Calculated properties

## gas-phase abstraction Ru(cymene)(chd) + OH → Ru(cyclo[C(C(CH3)2)CHCHC(CH3)CHCH])(chd) + H2O, chd: 1,3-cyclohexadiene, cymene: p-cymene
transition-state theory with Eckart tunneling on PW6B95-D3(BJ)//ωB97X-D3(BJ) results
remark: not checked against measurements; overstated, as the saddle lies below the reactants
log10 k at 100 °C (high-pressure limit, k in cm³ molecule⁻¹ s⁻¹): -9.3
log10 k at 200 °C (high-pressure limit, k in cm³ molecule⁻¹ s⁻¹): -9.2
log10 k at 300 °C (high-pressure limit, k in cm³ molecule⁻¹ s⁻¹): -9.4
log10 k at 400 °C (high-pressure limit, k in cm³ molecule⁻¹ s⁻¹): -9.7

## gas-phase oxidative addition Ir(C2H4)Cp + CH3CH2I → Ir(C2H4)(C2H5)CpI
transition-state theory with Eckart tunneling on r²SCAN-D4//ωB97X-D3(BJ) results
remark: the same calculation in ωB97M-V missed its lab check on rates; may be far slower at low pressure; backside and radical paths weren't searched
log10 k at 100 °C (high-pressure limit, k in cm³ molecule⁻¹ s⁻¹): -15.4
log10 k at 200 °C (high-pressure limit, k in cm³ molecule⁻¹ s⁻¹): -15.4
log10 k at 300 °C (high-pressure limit, k in cm³ molecule⁻¹ s⁻¹): -15.3
log10 k at 400 °C (high-pressure limit, k in cm³ molecule⁻¹ s⁻¹): -15.3

## the gas-phase protolysis Ir(acac)(CO)2 + H2O2 → Ir(OOH)(CO)2 + Hacac, Hacac: acetylacetone (enol), acac: acetylacetonate
transition-state theory with Eckart tunneling on r²SCAN-D4//ωB97X-D3(BJ) results
remark: the same calculation in ωB97M-V missed its lab check on rates; part of the path wasn't followed, so the barrier may be higher
log10 k at 100 °C (high-pressure limit, k in cm³ molecule⁻¹ s⁻¹): -20.9
log10 k at 200 °C (high-pressure limit, k in cm³ molecule⁻¹ s⁻¹): -18.3
log10 k at 300 °C (high-pressure limit, k in cm³ molecule⁻¹ s⁻¹): -17.2
log10 k at 400 °C (high-pressure limit, k in cm³ molecule⁻¹ s⁻¹): -16.7

## the gas-phase protolysis Rh(CH2CHCH2)3 + HI → Rh(CH2CHCH2)2I + CH3CHCH2
transition-state theory with Eckart tunneling on PBE0-D3(BJ)//ωB97X-D3(BJ) results
remark: the same calculation in ωB97M-V missed its lab check on rates
log10 k at 100 °C (high-pressure limit, k in cm³ molecule⁻¹ s⁻¹): -15.4
log10 k at 200 °C (high-pressure limit, k in cm³ molecule⁻¹ s⁻¹): -15.1
log10 k at 300 °C (high-pressure limit, k in cm³ molecule⁻¹ s⁻¹): -14.9
log10 k at 400 °C (high-pressure limit, k in cm³ molecule⁻¹ s⁻¹): -14.7

## gas-phase oxidative addition MoCp2 + Si2H6 → Mo(SiH3)2Cp2
transition-state theory with Eckart tunneling on PW6B95-D3(BJ)//ωB97X-D3(BJ) results
remark: the same calculation in ωB97M-V missed its lab check on rates; needs a change of spin, so may be far slower; may be far slower at low pressure; a path in another spin may be far faster
log10(k∞/cm³ molecule⁻¹ s⁻¹) at 100 °C on the triplet surface: -18.6
log10(k∞/cm³ molecule⁻¹ s⁻¹) at 200 °C on the triplet surface: -17.7
log10(k∞/cm³ molecule⁻¹ s⁻¹) at 300 °C on the triplet surface: -17.1
log10(k∞/cm³ molecule⁻¹ s⁻¹) at 400 °C on the triplet surface: -16.7

## the gas-phase reaction Ru(EtCp)(dmpd) + Si(OH)(NH2)3 → Ru(OSi(NH2)3)(EtCp) + Hdmpd, second reactant: a molecular model of a silanol on nitride; surface modeled: silicon nitride; Hdmpd: 2,4-dimethyl-1,3-pentadiene, dmpd: 2,4-dimethylpentadienyl
transition-state theory with Eckart tunneling on ωB97M-V//ωB97X-D3(BJ) results
remark: not checked against measurements; part of the path wasn't followed, so the barrier may be higher
log10 k at 100 °C (high-pressure limit, k in cm³ molecule⁻¹ s⁻¹): -28.0
log10 k at 200 °C (high-pressure limit, k in cm³ molecule⁻¹ s⁻¹): -25.6
log10 k at 300 °C (high-pressure limit, k in cm³ molecule⁻¹ s⁻¹): -24.0
log10 k at 400 °C (high-pressure limit, k in cm³ molecule⁻¹ s⁻¹): -22.9

## ligand redistribution NbBr5(g) + Al(C2H5)3(g) → Nb(C2H5)Br4(g) + Al(C2H5)2Br(g)
transition-state theory with Eckart tunneling on r²SCAN-D4//ωB97X-D3(BJ) results
remark: not checked against measurements; overstated, as the saddle lies below the reactants
log10 k at 100 °C (high-pressure limit, k in cm³ molecule⁻¹ s⁻¹): -10.3
log10 k at 200 °C (high-pressure limit, k in cm³ molecule⁻¹ s⁻¹): -11.5
log10 k at 300 °C (high-pressure limit, k in cm³ molecule⁻¹ s⁻¹): -12.4
log10 k at 400 °C (high-pressure limit, k in cm³ molecule⁻¹ s⁻¹): -12.9

## gas-phase abstraction Ru(cymene)(tmm) + H → Ru(cyclo[C(CH(CH2)(CH3))CHCHC(CH3)CHCH])(tmm) + H2, cymene: p-cymene, tmm: trimethylenemethane
transition-state theory with Eckart tunneling on ωB97M-V//ωB97X-D3(BJ) results
remark: not checked against measurements
log10 k at 100 °C (high-pressure limit, k in cm³ molecule⁻¹ s⁻¹): -16.3
log10 k at 200 °C (high-pressure limit, k in cm³ molecule⁻¹ s⁻¹): -15.2
log10 k at 300 °C (high-pressure limit, k in cm³ molecule⁻¹ s⁻¹): -14.4
log10 k at 400 °C (high-pressure limit, k in cm³ molecule⁻¹ s⁻¹): -13.8

## gas-phase reaction CH3CH2OH + SiH(OSiH3)3 → H2 + Si(OSiH3)3(OCH2CH3), second reactant: a molecular model of a hydride; surface modeled: silica
transition-state theory with Eckart tunneling on PBE0-D3(BJ)//ωB97X-D3(BJ) results
remark: not checked against measurements
log10 k at 100 °C (high-pressure limit, k in cm³ molecule⁻¹ s⁻¹): -29.8
log10 k at 200 °C (high-pressure limit, k in cm³ molecule⁻¹ s⁻¹): -26.8
log10 k at 300 °C (high-pressure limit, k in cm³ molecule⁻¹ s⁻¹): -24.8
log10 k at 400 °C (high-pressure limit, k in cm³ molecule⁻¹ s⁻¹): -23.4

## the gas-phase silylation RhCl(CO)2 + Si2Cl6 → Rh(SiCl3)(CO)2 + SiCl4
transition-state theory with Eckart tunneling on ωB97M-V//ωB97X-D3(BJ) results
remark: not checked against measurements; overstated, as the saddle lies below the reactants
log10 k at 100 °C (high-pressure limit, k in cm³ molecule⁻¹ s⁻¹): -14.6
log10 k at 200 °C (high-pressure limit, k in cm³ molecule⁻¹ s⁻¹): -14.9
log10 k at 300 °C (high-pressure limit, k in cm³ molecule⁻¹ s⁻¹): -15.1
log10 k at 400 °C (high-pressure limit, k in cm³ molecule⁻¹ s⁻¹): -15.2

## ligand redistribution Al(CH3)2Cl(g) + Si2H6(g) → AlH(CH3)2(g) + SiH3SiH2Cl(g)
transition-state theory with Eckart tunneling on PW6B95-D3(BJ)//ωB97X-D3(BJ) results
remark: not checked against measurements
log10 k at 100 °C (high-pressure limit, k in cm³ molecule⁻¹ s⁻¹): -24.7
log10 k at 200 °C (high-pressure limit, k in cm³ molecule⁻¹ s⁻¹): -22.5
log10 k at 300 °C (high-pressure limit, k in cm³ molecule⁻¹ s⁻¹): -21.1
log10 k at 400 °C (high-pressure limit, k in cm³ molecule⁻¹ s⁻¹): -20.1

## the gas-phase abstraction SiH3N(CH3)2 + H → SiH2N(CH3)2 + H2
transition-state theory with Eckart tunneling on ωB97M-V//ωB97X-D3(BJ) results
log10 k at 100 °C (high-pressure limit, k in cm³ molecule⁻¹ s⁻¹): -12.2
log10 k at 200 °C (high-pressure limit, k in cm³ molecule⁻¹ s⁻¹): -11.8
log10 k at 300 °C (high-pressure limit, k in cm³ molecule⁻¹ s⁻¹): -11.5
log10 k at 400 °C (high-pressure limit, k in cm³ molecule⁻¹ s⁻¹): -11.3

## gas-phase reaction Al(CH3CH(CH3)O)(CH3)2 + cyclo[OSiH2OSiH2OSiH2] → Al(OSiH2OSiH2OSiH2OCH(CH3)2)(CH3)2, second reactant: a molecular model of a siloxane ring of three Si; surface modeled: silica
transition-state theory with Eckart tunneling on PBE0-D3(BJ)//ωB97X-D3(BJ) results
remark: not checked against measurements; overstated, as the saddle lies below the reactants
log10 k at 100 °C (high-pressure limit, k in cm³ molecule⁻¹ s⁻¹): -9.6
log10 k at 200 °C (high-pressure limit, k in cm³ molecule⁻¹ s⁻¹): -9.5
log10 k at 300 °C (high-pressure limit, k in cm³ molecule⁻¹ s⁻¹): -9.7
log10 k at 400 °C (high-pressure limit, k in cm³ molecule⁻¹ s⁻¹): -10.4

## ligand redistribution MoO2Cl2(g) + Al(CH3)3(g) → MoO2(CH3)Cl(g) + Al(CH3)2Cl(g)
transition-state theory with Eckart tunneling on PW6B95-D3(BJ)//ωB97X-D3(BJ) results
remark: not checked against measurements; overstated, as the saddle lies below the reactants
log10 k at 100 °C (high-pressure limit, k in cm³ molecule⁻¹ s⁻¹): -10.1
log10 k at 200 °C (high-pressure limit, k in cm³ molecule⁻¹ s⁻¹): -11.1
log10 k at 300 °C (high-pressure limit, k in cm³ molecule⁻¹ s⁻¹): -11.7
log10 k at 400 °C (high-pressure limit, k in cm³ molecule⁻¹ s⁻¹): -12.2

## gas-phase reaction HCl + SiH3OSiOSiH3 → SiHCl(OSiH3)2, second reactant: a molecular model of a twofold Si, which is a silylene; surface modeled: silica
transition-state theory with Eckart tunneling on PW6B95-D3(BJ)//ωB97X-D3(BJ) results
remark: not checked against measurements
log10 k at 100 °C (high-pressure limit, k in cm³ molecule⁻¹ s⁻¹): -19.1
log10 k at 200 °C (high-pressure limit, k in cm³ molecule⁻¹ s⁻¹): -17.9
log10 k at 300 °C (high-pressure limit, k in cm³ molecule⁻¹ s⁻¹): -17.0
log10 k at 400 °C (high-pressure limit, k in cm³ molecule⁻¹ s⁻¹): -16.4

## gas-phase reaction Hf(CH3O)(MeCp)2(CH3) + Si(OH)(NH2)3 → Hf(OSi(NH2)3)(MeCp)2(CH3) + CH3OH, second reactant: a molecular model of a silanol on nitride; surface modeled: silicon nitride
transition-state theory with Eckart tunneling on PW6B95-D3(BJ)//ωB97X-D3(BJ) results
remark: not checked against measurements; overstated, as the saddle lies below the reactants
log10 k at 100 °C (high-pressure limit, k in cm³ molecule⁻¹ s⁻¹): -16.2
log10 k at 200 °C (high-pressure limit, k in cm³ molecule⁻¹ s⁻¹): -16.5
log10 k at 300 °C (high-pressure limit, k in cm³ molecule⁻¹ s⁻¹): -16.6
log10 k at 400 °C (high-pressure limit, k in cm³ molecule⁻¹ s⁻¹): -16.7

## ligand redistribution RuCl4(g) + BH3(g) → RuHCl3(g) + BH2Cl(g)
transition-state theory with Eckart tunneling on ωB97M-V//ωB97X-D3(BJ) results
remark: not checked against measurements; in ωB97M-V at 300 °C it's limited by collisions, so only an upper bound; a ground state's spin is unsure; overstated, as the saddle lies below the reactants
log10 k at 100 °C (high-pressure limit, k in cm³ molecule⁻¹ s⁻¹): -9.2
log10 k at 200 °C (high-pressure limit, k in cm³ molecule⁻¹ s⁻¹): -9.2
log10 k at 300 °C (high-pressure limit, k in cm³ molecule⁻¹ s⁻¹): -9.1
log10 k at 400 °C (high-pressure limit, k in cm³ molecule⁻¹ s⁻¹): -9.1

## gas-phase oxidative addition Ru(C2H5)Cp(CO) + SiH2Cl2 → RuH(SiHCl2)(C2H5)Cp(CO)
transition-state theory with Eckart tunneling on PW6B95-D3(BJ)//ωB97X-D3(BJ) results
remark: the same calculation in ωB97M-V missed its lab check on rates; may be far slower at low pressure
log10 k at 100 °C (high-pressure limit, k in cm³ molecule⁻¹ s⁻¹): -20.1
log10 k at 200 °C (high-pressure limit, k in cm³ molecule⁻¹ s⁻¹): -19.0
log10 k at 300 °C (high-pressure limit, k in cm³ molecule⁻¹ s⁻¹): -18.3
log10 k at 400 °C (high-pressure limit, k in cm³ molecule⁻¹ s⁻¹): -17.8

## gas-phase reaction SiCl(CH3)3 + SiF(OH)(OSiH3)2 → Si(CH3)3(OSiF(OSiH3)2) + HCl, second reactant: a molecular model of a silanol beside a fluoride; surface modeled: silica
transition-state theory with Eckart tunneling on PW6B95-D3(BJ)//ωB97X-D3(BJ) results
remark: not checked against measurements
log10 k at 100 °C (high-pressure limit, k in cm³ molecule⁻¹ s⁻¹): -31.5
log10 k at 200 °C (high-pressure limit, k in cm³ molecule⁻¹ s⁻¹): -28.4
log10 k at 300 °C (high-pressure limit, k in cm³ molecule⁻¹ s⁻¹): -26.3
log10 k at 400 °C (high-pressure limit, k in cm³ molecule⁻¹ s⁻¹): -24.9

## gas-phase reaction TaF5 + HCOOH → Ta(HCOO)F4 + HF
transition-state theory with Eckart tunneling on CCSD(T)//ωB97X-D3(BJ) results
remark: the same calculation in ωB97M-V missed its lab check on rates; overstated, as the saddle lies below the reactants; its basis overbinds saddles with such heavy atoms, so the barrier is probably too low
log10 k at 100 °C (high-pressure limit, k in cm³ molecule⁻¹ s⁻¹): -13.0
log10 k at 200 °C (high-pressure limit, k in cm³ molecule⁻¹ s⁻¹): -13.4
log10 k at 300 °C (high-pressure limit, k in cm³ molecule⁻¹ s⁻¹): -13.5
log10 k at 400 °C (high-pressure limit, k in cm³ molecule⁻¹ s⁻¹): -13.6

## gas-phase reaction Hf(CH3)2Cp2 + cyclo[OSiH2OSiH2OSiH2OSiH2] → Hf(OSiH2OSiH2OSiH2OSiH2CH3)(CH3)Cp2, second reactant: a molecular model of a siloxane ring of four Si; surface modeled: silica
transition-state theory with Eckart tunneling on r²SCAN-D4//ωB97X-D3(BJ) results
remark: not checked against measurements
log10 k at 100 °C (high-pressure limit, k in cm³ molecule⁻¹ s⁻¹): -29.8
log10 k at 200 °C (high-pressure limit, k in cm³ molecule⁻¹ s⁻¹): -27.3
log10 k at 300 °C (high-pressure limit, k in cm³ molecule⁻¹ s⁻¹): -25.7
log10 k at 400 °C (high-pressure limit, k in cm³ molecule⁻¹ s⁻¹): -24.5

## gas-phase reaction WOF4 + HI → WOF3I + HF
transition-state theory with Eckart tunneling on PBE0-D3(BJ)//ωB97X-D3(BJ) results
remark: the same calculation in ωB97M-V missed its lab check on rates
log10 k at 100 °C (high-pressure limit, k in cm³ molecule⁻¹ s⁻¹): -20.9
log10 k at 200 °C (high-pressure limit, k in cm³ molecule⁻¹ s⁻¹): -19.2
log10 k at 300 °C (high-pressure limit, k in cm³ molecule⁻¹ s⁻¹): -18.1
log10 k at 400 °C (high-pressure limit, k in cm³ molecule⁻¹ s⁻¹): -17.3

## the gas-phase ligand exchange MoF6 + SiH2Cl2 → MoHF5 + SiHCl2F
transition-state theory with Eckart tunneling on PW6B95-D3(BJ)//ωB97X-D3(BJ) results
remark: not checked against measurements
log10 k at 100 °C (high-pressure limit, k in cm³ molecule⁻¹ s⁻¹): -25.5
log10 k at 200 °C (high-pressure limit, k in cm³ molecule⁻¹ s⁻¹): -23.3
log10 k at 300 °C (high-pressure limit, k in cm³ molecule⁻¹ s⁻¹): -21.8
log10 k at 400 °C (high-pressure limit, k in cm³ molecule⁻¹ s⁻¹): -20.7

## the gas-phase oxidative addition RhCl(PF3) + SiH2Cl2 → Rh(SiH2Cl)Cl2(PF3)
transition-state theory with Eckart tunneling on PBE0-D3(BJ)//ωB97X-D3(BJ) results
remark: the same calculation in ωB97M-V missed its lab check on rates; in ωB97M-V at 300 °C it's limited by collisions, so only an upper bound; needs a change of spin, so may be far slower; overstated, as the saddle lies below the reactants; may be far slower at low pressure
log10 k (k in cm³ molecule⁻¹ s⁻¹, 100 °C, singlet path, high-pressure limit): -9.6
log10 k (k in cm³ molecule⁻¹ s⁻¹, 200 °C, singlet path, high-pressure limit): -9.5
log10 k (k in cm³ molecule⁻¹ s⁻¹, 300 °C, singlet path, high-pressure limit): -9.5
log10 k (k in cm³ molecule⁻¹ s⁻¹, 400 °C, singlet path, high-pressure limit): -9.7

## the gas-phase addition MoO2Cl2 + NH3 → Mo(NH2O)(OH)Cl2
transition-state theory with Eckart tunneling on ωB97M-V//ωB97X-D3(BJ) results
remark: not checked against measurements; spin-contaminated; part of the path wasn't followed, so the barrier may be higher; needs a change of spin, so may be far slower; may be far slower at low pressure
log10 k (k in cm³ molecule⁻¹ s⁻¹, 100 °C, singlet path, high-pressure limit): -54.8
log10 k (k in cm³ molecule⁻¹ s⁻¹, 200 °C, singlet path, high-pressure limit): -46.1
log10 k (k in cm³ molecule⁻¹ s⁻¹, 300 °C, singlet path, high-pressure limit): -40.4
log10 k (k in cm³ molecule⁻¹ s⁻¹, 400 °C, singlet path, high-pressure limit): -36.4

## ligand redistribution TaF5(g) + Al(CH3)3(g) → Ta(CH3)F4(g) + Al(CH3)2F(g)
transition-state theory with Eckart tunneling on PW6B95-D3(BJ)//ωB97X-D3(BJ) results
remark: not checked against measurements; in ωB97M-V at 300 °C it's limited by collisions, so only an upper bound; overstated, as the saddle lies below the reactants
log10 k at 100 °C (high-pressure limit, k in cm³ molecule⁻¹ s⁻¹): -9.5
log10 k at 200 °C (high-pressure limit, k in cm³ molecule⁻¹ s⁻¹): -9.5
log10 k at 300 °C (high-pressure limit, k in cm³ molecule⁻¹ s⁻¹): -9.5
log10 k at 400 °C (high-pressure limit, k in cm³ molecule⁻¹ s⁻¹): -9.5

## gas-phase reaction SiBr4 + HCOOH → SiBr3OCHO + HBr
transition-state theory with Eckart tunneling on ωB97M-V//ωB97X-D3(BJ) results
remark: this method missed its lab check on rates; part of the path wasn't followed, so the barrier may be higher
log10 k at 100 °C (high-pressure limit, k in cm³ molecule⁻¹ s⁻¹): -25.4
log10 k at 200 °C (high-pressure limit, k in cm³ molecule⁻¹ s⁻¹): -23.1
log10 k at 300 °C (high-pressure limit, k in cm³ molecule⁻¹ s⁻¹): -21.6
log10 k at 400 °C (high-pressure limit, k in cm³ molecule⁻¹ s⁻¹): -20.5

## ligand redistribution WOF4(g) + AlH3(g) → WH(O)F3(g) + AlH2F(g)
transition-state theory with Eckart tunneling on CCSD(T)//ωB97X-D3(BJ) results
remark: not checked against measurements; in ωB97M-V at 300 °C it's limited by collisions, so only an upper bound; overstated, as the saddle lies below the reactants; its basis overbinds saddles with such heavy atoms, so the barrier is probably too low
log10 k at 100 °C (high-pressure limit, k in cm³ molecule⁻¹ s⁻¹): -9.4
log10 k at 200 °C (high-pressure limit, k in cm³ molecule⁻¹ s⁻¹): -9.3
log10 k at 300 °C (high-pressure limit, k in cm³ molecule⁻¹ s⁻¹): -9.3
log10 k at 400 °C (high-pressure limit, k in cm³ molecule⁻¹ s⁻¹): -9.2

## gas-phase reaction Hf(N(CH3)2)4 + cyclo[CH2SiH2CH2SiH2] → Hf(CH2SiH2CH2SiH2N(CH3)2)(N(CH3)2)3, second reactant: a molecular model of a carbosilane ring of two Si; surface modeled: a low-k organosilicate
transition-state theory with Eckart tunneling on PW6B95-D3(BJ)//ωB97X-D3(BJ) results
remark: not checked against measurements; another of the model's groups binds in the highest saddle, which may lie too low
log10 k at 100 °C (high-pressure limit, k in cm³ molecule⁻¹ s⁻¹): -20.0
log10 k at 200 °C (high-pressure limit, k in cm³ molecule⁻¹ s⁻¹): -19.4
log10 k at 300 °C (high-pressure limit, k in cm³ molecule⁻¹ s⁻¹): -18.9
log10 k at 400 °C (high-pressure limit, k in cm³ molecule⁻¹ s⁻¹): -18.5

## gas-phase reaction Al(CH3CH(CH3)O)(CH3)2 + SiH(NH2)3 → AlH(CH3CH(CH3)O)(CH3) + Si(CH3)(NH2)3, second reactant: a molecular model of a hydride on nitride; surface modeled: silicon nitride
transition-state theory with Eckart tunneling on r²SCAN-D4//ωB97X-D3(BJ) results
remark: not checked against measurements; the pair has a much lower bound form, so the molecule may stay on the site instead; another of the model's groups binds in the highest saddle, which may lie too low
log10 k at 100 °C (high-pressure limit, k in cm³ molecule⁻¹ s⁻¹): -23.2
log10 k at 200 °C (high-pressure limit, k in cm³ molecule⁻¹ s⁻¹): -22.1
log10 k at 300 °C (high-pressure limit, k in cm³ molecule⁻¹ s⁻¹): -21.3
log10 k at 400 °C (high-pressure limit, k in cm³ molecule⁻¹ s⁻¹): -20.8

## gas-phase ligand exchange Rh(acac)3 + BH3 → RhH(acac)2 + BH2OC(CH3)(CHC(CH3)(O)), acac: acetylacetonate
transition-state theory with Eckart tunneling on ωB97M-V//ωB97X-D3(BJ) results
remark: not checked against measurements; overstated, as the saddle lies below the reactants
log10 k at 100 °C (high-pressure limit, k in cm³ molecule⁻¹ s⁻¹): -14.7
log10 k at 200 °C (high-pressure limit, k in cm³ molecule⁻¹ s⁻¹): -14.4
log10 k at 300 °C (high-pressure limit, k in cm³ molecule⁻¹ s⁻¹): -14.2
log10 k at 400 °C (high-pressure limit, k in cm³ molecule⁻¹ s⁻¹): -14.0

## the gas-phase protolysis RhCp(CO)2 + HCOOH → Rh(HCOO)(CO)2 + CpH
transition-state theory with Eckart tunneling on PBE0-D3(BJ)//ωB97X-D3(BJ) results
remark: the same calculation in ωB97M-V missed its lab check on rates; part of the path wasn't followed, so the barrier may be higher
log10 k at 100 °C (high-pressure limit, k in cm³ molecule⁻¹ s⁻¹): -26.8
log10 k at 200 °C (high-pressure limit, k in cm³ molecule⁻¹ s⁻¹): -24.4
log10 k at 300 °C (high-pressure limit, k in cm³ molecule⁻¹ s⁻¹): -22.7
log10 k at 400 °C (high-pressure limit, k in cm³ molecule⁻¹ s⁻¹): -21.6